compound  symmetry  system  theory  remark  result
ZrHf3Al2N2  P3m1, #156  Ga substitutional on Al (Ga_Al) (next to 6 Al and 6 Hf), 12.5% Ga doping  PBEsol  -  DOS near EF (about ±0.4 eV) 0.341 states/eV per atom
fluorite-type cobalt disilicide  Fm-3m, #225  neutral N interstitial (N_i), 24-atom simulation cell  PBEsol  -  DOS near EF (about ±0.4 eV) 0.299 states/eV per atom
Li2Ag4SnGe  R-3m, #166  -  PBE  -  DOS near EF (about ±0.4 eV) 0.249 states/eV per atom
AgCuAl  P3m1, #156  neutral Al-site vacancy (V_Al), 27-atom simulation cell  PBEsol  doubtful: the k-mesh, or the interpolation on it, may be too coarse  DOS near EF (about ±0.4 eV) 0.339 states/eV per atom
ω-hafnium  -  -  PBEsol  -  DOS near EF (about ±0.4 eV) 0.902 states/eV per atom
Re2Al  I4/mmm, #139  Ti substitutional on Re (Ti_Re), on 1 of 18 sublattice sites  revPBE  -  DOS near EF (about ±0.4 eV) 0.442 states/eV per atom
Fe  R-3m  Co substituting for Fe, under +4.5% of biaxial strain in the (111) plane, 11.1% Co  LDA  -  DOS near EF (about ±0.4 eV) 0.848 states/eV per atom; DOS spin polarization near EF 6.69 %; total spin moment per cell 20.89 μ_B; maximum atom-resolved spin moment 2.417 μ_B
TiCoGa5  P4/mmm, #123  neutral Co on the Ga site (Co_Ga) (12-fold site), 28-atom simulation cell  PBE  -  DOS near EF (about ±0.4 eV) 0.427 states/eV per atom
ZnAg3  P63/mmc  neutral O interstitial, 24-atom cell  PBEsol  doubtful  DOS near EF (about ±0.4 eV) 0.243 states/eV per atom
IrCuAl4  R-3m, #166  -  r2SCAN  -  DOS near EF (about ±0.4 eV) 0.343 states/eV per atom
Si2CGe  P3m1, #156  -  PBEsol  -  DOS near EF (about ±0.4 eV) 0.221 states/eV per atom
HfMoN2  P3, #143  -  vdW-DF  -  DOS near EF (about ±0.4 eV) 0.206 states/eV per atom
NbWSSe3  P3m1, #156  -  r²SCAN+rVV10  -  DOS near EF (about ±0.4 eV) 0.369 states/eV per atom
GaAlCO  P3m1, #156  -  AM05  -  DOS near EF (about ±0.4 eV) 0.065 states/eV per atom
ZrAs2  Pnma  -  vdW-DF-cx  -  DOS near EF (about ±0.4 eV) 0.177 states/eV per atom
Sn3SiGe4  P-43m, #215  P substitutional on Ge (P_Ge), 25% P doping  LDA  doubtful  DOS near EF (about ±0.4 eV) 0.284 states/eV per atom
IrPt2Ni5Si8  Pm, #6  neutral Pt on the Ni site (Pt_Ni) (site 4 of 5), 32-atom simulation cell  LDA  -  DOS near EF (about ±0.4 eV) 0.252 states/eV per atom
FeW  Pm-3m, #221  -  SCAN  -  DOS near EF (about ±0.4 eV) 0.673 states/eV per atom; DOS spin polarization near EF 37.36 %; maximum atom-resolved spin moment 2.106 μ_B
L10 NiZn  -  neutral Zn-site vacancy (V_Zn), +3% biaxial strain in the (001) plane, 32-atom supercell  PBE  -  DOS near EF (about ±0.4 eV) 0.441 states/eV per atom
zinc-blende SnGe  -  -  PW91  -  DOS near EF (about ±0.4 eV) 0.074 states/eV per atom
HfWCGe  R3m, #160  N substitutional on C (N_C), on 1 of 7 sublattice sites  r2SCAN  -  DOS near EF (about ±0.4 eV) 0.339 states/eV per atom
HfTi3Si4  Pm, #6  As substitutional on Si (As_Si) (site 7 of 8), 12.5% As doping  r²SCAN+rVV10  -  DOS near EF (about ±0.4 eV) 0.369 states/eV per atom
2H-LaBr2  P63/mmc  -  PBEsol  doubtful  DOS near EF (about ±0.4 eV) 0.871 states/eV per atom
Hf2TiZr3N4  Cm  -  PW91  -  DOS near EF (about ±0.4 eV) 0.586 states/eV per atom; mixing energy relative to Hf3Zr3N4 and Ti3Zr3N4 in the Cm structure -8.189 meV per atom
TiCoGe  P-62m  -  PBE  -  DOS near EF (about ±0.4 eV) 0.798 states/eV per atom; DOS spin polarization near EF 5.01 %; maximum atom-resolved spin moment 0.271 μ_B
NiTe2  C2/m  -  optB88-vdW  -  DOS near EF (about ±0.4 eV) 0.520 states/eV per atom
TaMoS4  C2/m, #12  -  rev-vdW-DF2  doubtful  DOS near EF (about ±0.4 eV) 0.428 states/eV per atom
AlV2Re  Fm-3m, #225  -  WC  -  DOS near EF (about ±0.4 eV) 1.140 states/eV per atom
LaNiZn  P31m, #157  Cu substitutional on Ni (Cu_Ni) (6-fold site), on 1 of 9 sublattice sites  PBEsol  -  DOS near EF (about ±0.4 eV) 0.679 states/eV per atom
silicon carbide  I4/mmm, #139  +2% biaxial strain in the (001) plane  r2SCAN  doubtful  DOS near EF (about ±0.4 eV) 0.110 states/eV per atom
CoCu  P4/mmm, #123  -  PBE  -  DOS near EF (about ±0.4 eV) 1.033 states/eV per atom; DOS spin polarization near EF -67.90 %; maximum atom-resolved spin moment 1.724 μ_B
AuSb2  Pa-3  -  PBEsol  -  DOS near EF (about ±0.4 eV) 0.432 states/eV per atom